Calculations on HCO/Ru(0001) with 2.5 acac nm⁻² preadsorbed (1.59 nm² cell, acac: acetylacetonate) with r²SCAN+rVV10//rev-vdW-DF2 (remark: the same calculation in rev-vdW-DF2 missed its lab check on clean surfaces; an adsorbed state may be short-lived; the clean surface's cell may differ in width) yield a coverage-induced change in adsorption energy from the clean surface (positive if weaker) of 0.09 eV.